Simulation summary

According to DFT-PBEsol, N diffusion along the (10-11)[1-210] symmetric tilt grain boundary in hcp Ru (remark: the same calculation in r2SCAN missed its lab check) has an excess energy of N on a substitutional site over the most favorable N configuration there of 1.17 eV and an energy of N in the interstitial position above its ground-state configuration there of 0.00 eV.